Computed values

At the r2SCAN level, B at the (11-22)[1-100] symmetric tilt grain boundary of hcp Ru (one solute atom per 0.95 nm²) (remark: not checked against measurements; the host has moments that may be an artifact) shows an E(solute at its most stable site on either fracture surface) − E(solute on an interstitial site in bulk Ru) of -1.97 eV. According to HISS, a F substitutional (FC) in cubic diamond (C) (net spin 1 μB at charge 0 and 2 μB at charge -1) (remark: may be a broken-symmetry spin state; such values missed their lab check) has an E(q = 0, Req of q = -1) − E(q = 0, Req of q = 0) of 0.10 eV, a Huang-Rhys parameter for charge state 0, from the relaxed geometry of charge state -1 of 1.6, an energy of the effective phonon mode at charge 0, 1D configuration coordinate for the 0/-1 transition of 63 meV, an E(q = -1, Req of q = 0) − E(q = -1, Req of q = -1) of 0.09 eV, a Huang-Rhys parameter for charge state -1, from the relaxed geometry of charge state 0 of 1.5 and an energy of the effective phonon mode at charge -1, 1D configuration coordinate for the 0/-1 transition of 61 meV. At the r2SCAN ΔSCF on r2SCAN+rVV10 geometries level, a C atom (bonded to O and Ru; one of 3 alike) of intact adsorbed tricarbonyl(2,3-dimethylbutadiene)ruthenium on (-111)-oriented monoclinic HfO2 after surface hydroxylation (2.3 × 10¹⁴ terminal and 2.3 × 10¹⁴ bridging OH groups/cm²) (coverage 0.76 per nm²) (remark: not checked against measurements) shows an initial-state part of the C 1s shift (relative to C bonded to O and Ru in gaseous Ru(dmbd)(CO)3) of 1.17 eV. According to ωB97X-D3(BJ), the encounter complex of Pt(CH3)2 and HCl en route to the oxidative-addition product PtH(CH3)2Cl in the gas phase (singlet) has an interatomic distance R(Cl-H) for the bond cleaved during the reaction of 1.29 Å, a MBO(Cl–H) for the bond broken during the reaction of 0.95, a distance between the Pt and Cl atoms that become bonded in the reaction of 2.51 Å, a Pt-Cl Mayer bond order (bond formed by the reaction) of 0.30, a distance between the Pt and H atoms that become bonded in the reaction of 3.02 Å and a Pt-H Mayer bond order (bond formed by the reaction) of 0.00. At the PBEsol on HSE06 geometries level, a N substitutional on O complexed with a Ga substitutional on Si (NO–GaSi) in alpha-quartz SiO2 (charge -1, spin 1/2, about C1 symmetry, nucleus: Ga with 3 O at 1.81 Å and 1 N at 1.87 Å, part of the defect, 1.87 Å from the atom with the most spin) (remark: the isotropic part lacks core polarization) shows a ⁶⁹Ga isotropic hyperfine coupling of -126 MHz and an anisotropic part (A∥ − a_iso)/2 of the ⁶⁹Ga hyperfine interaction of 3.91 MHz. At the r2SCAN on HSE06 geometries level, the B–vacancy pair (VGe–BGe) in α-Ge (at the measured lattice, charge 0, spin 1/2, about Cs symmetry, nucleus: Ge with 3 Ge at 2.47 to 2.54 Å, 3.61 Å from the atom with the most spin, mean of 2 alike) (remark: sensitive to the k-mesh; rough, as it's sensitive to the k-mesh; the isotropic part lacks core polarization) shows an a_iso(⁷³Ge) of -33.8 MHz and a ⁷³Ge dipolar hyperfine constant T (A∥ = a_iso + 2T) of -1.13 MHz. According to optB88-vdW//rev-vdW-DF2, cyclo[CCCHCHCH]* → CCHCHCHC* on the Al/Co-terminated (110) surface of CoAl (remark: not checked against measurements) has a surface reaction energy ΔE, each adsorbate in its own cell of -1.12 eV. At the r2SCAN-D4//ωB97X-D3(BJ) level, the gas-phase dissociative ionization e⁻ + B(CH2SiMe3)Cl2 → B(CH2SiMe3)Cl + Cl⁺ + 2 e⁻ (remark: not checked against measurements) shows a 0 K thermochemical limit for the reaction of 18.11 eV. At the PBE0-D3(BJ) on r2SCAN+rVV10 geometries level, the reaction Hf-O + H2O → Hf-OH + H-O of one molecule with one Hf-O bond in amorphous HfAl2O5 network (at one 2.07 Å bond picked for a low transition state, with the attacked Hf bonded to 7 O, and the leaving O to 2 Al and 1 Hf at angles of 103° and 104° to the bond) (remark: the same calculation in r2SCAN+rVV10 missed its lab check on reaction energies; a learned potential made the glass; other bonds change too; the search is unsure in glasses with a metal; the attacked bond doesn't fully break; includes a lasting rearrangement of the glass) shows an overall reaction energy from the free gas molecule and guest-free glass to the product (negative if downhill) of -0.80 eV. According to PBEsol, Al-doped rutile TiO2 with 2 Al replacing Ti and 1 O vacancy per 16 formula units (lowest arrangement found, (101) film strained 50% of the way to the lattice of RuO2, space group P1, the ideal rutile cell's axes, single domain at 0 K and fixed strain) (remark: the same calculation in r2SCAN+rVV10 missed its lab check; the rutile cell can't hold a distortion that may lower it; for one orientation of the dopants; seems to include a switch that may be irreversible; the cell is polar, so this may be a frozen ferroelectric's response; undoped rutile TiO2 comes out much too soft) has an out-of-plane differential permittivity averaged over fields from −1 to +1 MV/cm of 229, an electric-field-induced polarisation at 1 MV/cm along the stiffer of the two film-normal directions of 12.41 μC/cm² and a stored energy density U (E = 1 MV/cm, out of plane, stiffer polarity) of 4.98 J/cm³. According to CCSD(T)//ωB97X-D3(BJ), gaseous EtCpH (name: 1-ethylcyclopentadiene) has a vertical ionization potential of 8.29 eV and an adiabatic ionization energy of 8.05 eV. According to r2SCAN, erbium replacing carbon in 4H-carborundum (4H structure, erbium shifted off the quasicubic carbon site to an interstitial-like position next to the vacancy, charge state +3) has a distance of the erbium atom from its nominal lattice position of 1.03 Å. According to PBE0-D3(BJ)//ωB97X-D3(BJ), the gas-phase reaction Al(CH3)3 + cyclo[NHSiH2NHSiH2] → Al(cyclo[NSiH2NHSiH2])(CH3)2 + CH4 (second reactant: a molecular model of a silazane ring of two Si; surface modeled: silicon nitride) (remark: not checked against measurements; a structure keeps a stray imaginary mode) has a ΔH‡ (298 K, singlet path, vs. separated reactants) of -9.8 kJ/mol. At the CCSD(T)//ωB97X-D3(BJ) level, the gas-phase dissociative electron attachment e⁻ + mmp → Me2CO + CH2OMe⁻ (rearranged) (parent molecule: 1-methoxy-2-methyl-2-propoxyl radical) (remark: not checked against measurements) shows a 0 K thermochemical limit for the reaction of -1.84 eV. According to r2SCAN+rVV10, the reaction thiophene → C4H3S* + H* (by C-H scission, on the surface's metal atoms) on bare TiN(100) (1.16 nm² cell) (remark: not checked against measurements) has a final-state energy with products adsorbed, relative to reactants at infinite separation of -0.33 eV. At the HISS level, V_O + H near the interface of a-SiO2 on a-InGaZnO4 (model 2) (3.2 Å into the amorphous InGaZnO4 from interface 1) (remark: one site in one model; the glass itself may hold the carrier; the passivant doesn't stay bonded at the defect; includes a wider rearrangement of the stack; an unsure charge correction; the same calculation in HSE06 missed its lab check) shows a (+3/+1) charge transition level above the VBM of amorphous InGaZnO4 of 3.15 eV. At the PBEsol + Landauer transport level, the Σ33 (118)[1-10] symmetric tilt grain boundary in bcc Mo (remark: the same calculation in r2SCAN missed its lab check; may not be converged) shows a resistance–area product (RA) of 0.694 fΩ m², a mean electron reflection probability of 47.0 % and a G/A (Landauer) of 0.6776 ×10¹⁵ S/m². At the HSE06 level, an Au interstitial defect (Au(i)) in β-Si3N4 (No. 176) (charge -2, spin 1/2, about Cs symmetry, nucleus: N with 4 Si at 1.76 to 2.05 Å, 1.88 Å from the atom with the most spin) (remark: this charge is never the stable one) shows a ¹⁴N HFC principal value Aii (lowest in magnitude) of 25.8 MHz, a ¹⁴N principal hyperfine coupling constant (middle by magnitude) of 26.4 MHz, a ¹⁴N HFC tensor principal value of greatest magnitude of 46.7 MHz and a core-polarization correction to the ¹⁴N Fermi-contact hyperfine coupling of -6.24 MHz. According to B3LYP-D4/C-PCM, the 1st TS for Ge-Si cleavage with HF2⁻(aq) as the etching species and the Ge(SiH3)F2-SiH3 cluster standing in for SiGe (3 further explicit waters, etchant at 1 mol/L, associative path; at this point: Ge-O forms and 2 H transfers) has an internuclear distance of the scissile Ge–Si bond to the leaving group of 2.397 Å, an imaginary frequency magnitude of 755 1/cm, a bond-forming Ge–O distance of 2.140 Å and an angle θ between the incipient bond and the bond to the leaving group (LG) of 91 deg. According to PBEsol, interstitial O in W5Si3 (I4/mcm) (remark: not checked against measurements) has an E_f − E_f,min for O sites, W-rich limit bounded by zero native defect formation energy of 0.62 eV, an E_f − E_f,min for O sites, Si-rich limit bounded by zero native defect formation energy of 1.03 eV and a formation energy above that of the most favorable O site, for chemical potentials at the middle of their allowed range of 0.64 eV. At the r2SCAN-D4//ωB97X-D3(BJ) level, the gas-phase dissociative ionization e⁻ + NiCl2(NCMe) → NiCl(NCMe) + Cl⁺ + 2 e⁻ (NCMe: acetonitrile) (remark: not checked against measurements; the double hybrid and the other functionals disagree) shows a 0 K thermochemical limit for the reaction of 16.18 eV. At the r2SCAN+rVV10 with PBEsol's Born charges and ε∞ level, the Ruddlesden-Popper phase Sr2TiO4 with 1 Ca substituted for Sr in a cell of 4 formula units (stress-free, space group Cm, the ideal Ruddlesden-Popper cell's axes a ≤ b, single domain at 0 K and fixed strain) (remark: this method missed its lab check; the cell is polar, so this may be a frozen ferroelectric's response) shows an average static permittivity ⟨εs⟩ of 53.2, an εs along a of 73.6, a static dielectric constant along b of 66.1 and an εc(0) of 19.9. According to BEEF-vdW on rescaled rev-vdW-DF2 geometries, Mo in place of one Al atom 2.2 Å below the Al/Rh-terminated RhAl(110) surface (remark: the same calculation in rev-vdW-DF2 missed its lab check on pure metals) has an energy to replace one aluminum atom with molybdenum using the elemental solids as reservoirs of 2.93 eV and a segregation energy relative to the equivalent site 4.3 Å below the surface (negative if this site is favored) of -0.55 eV. At the ωB97X-D3(BJ) level, gaseous Hf(NH2)2 (name: diamidohafnium) shows a zero-point energy of 1.307 eV, a minimum harmonic frequency ω_min of 122 1/cm and a highest normal-mode frequency (harmonic) of 3658 1/cm.